Calculated properties

[DFT-r2SCAN] Rh7Bi (#225): rigidity modulus = 113 GPa, modulus of elasticity = 293 GPa, Poisson's ratio = 0.29, mass density = 13 g/cm³, bulk modulus (K) = 237 GPa, AU = 0.41
[DFT-r2SCAN] Y2NbRh5Zn2 (#127): ρλ along the worst axis = 36.6 ×10⁻¹⁶ Ω m²
[DFT-r2SCAN] ordered Hf0.2Zr0.8Co (#123): total magnetic moment per atom = 0.5 Bohr magnetons per atom
[r²SCAN+rVV10 shifted to the HSE06 gap] Pb2InI5 (#140): refractive index at 589 nm (E ⊥ c) = 3.04, nc(589 nm) = 2.96
[r²SCAN shifted to the HSE06 gap] Cs2PtPa3O12 (#166): theoretical optical absorption onset relative to Eg = 0.11 eV, photon energy at which the direct absorption coefficient reaches 10 μm⁻¹ = 1.20 eV, absorption coefficient at 589 nm from direct transitions = 28 per μm, ideal solar conversion efficiency of a 0.5 micron thick PV cell without phonon-assisted absorption = 22.6 %
[DFT-r2SCAN] Sr2CaPd8Pt (#166): D(EF) = 0.73 per eV per atom
[DFT-r2SCAN] Ba2PtIn (Amm2): mean atomic volume = 35 Å³/atom
[r²SCAN shifted to the HSE06 gap] BaY3F11 (#2): principal refractive index at 589 nm (45° from b) = 1.55, refractive index (589 nm, 45° from c) = 1.56, refractive index at 589 nm in a direction 15° from the a axis = 1.57